formula  symmetry  case  functional  remark  result
TiHfSe4  P2_1/m, #11  -  r2SCAN meta-GGA  doubtful  harmonic mean of the directional hole effective masses 0.332 m0
YAgCs2F6  Fm-3m, #225  with the lattice vectors of Cs2NaYF6  DFT-LDA  doubtful  harmonic mean of the directional hole effective masses 1.995 m0
GaInS3  R3c, #161  -  PBEsol+D3(BJ)  doubtful: the gap is so narrow that the bands may be inverted  harmonic mean of the directional hole effective masses 0.621 m0
MgCl2  P4_2/mnm, #136  -1% isotropic strain within the (001) plane  PBEsol+D3  -  harmonic mean of the directional hole effective masses 1.356 m0; strain energy 1.116 meV atom⁻¹; direction-averaged in-plane stress σ_ip (positive for tension) -0.776 GPa
Ta2O5  Cm, #8  [001], [010] shear strain component = +1.5%  DFT (PBEsol)  -  harmonic mean of the directional hole effective masses 2.113 m0; strain energy 0.539 meV atom⁻¹; shear stress τ 0.928 GPa
MgKSb  P4/nmm, #129  -1.5% isotropic strain within the (110) plane  DFT (PBEsol)  doubtful  harmonic mean of the directional hole effective masses 0.516 m0
HfGeSi2O8  I-4m2, #119  -  DFT (PBEsol)  -  harmonic mean of the directional hole effective masses 2.066 m0
SnTiSr2O6  I4/m, #87  with the lattice vectors of Sr2HfSnO6  DFT-LDA  doubtful  harmonic mean of the directional hole effective masses 1.820 m0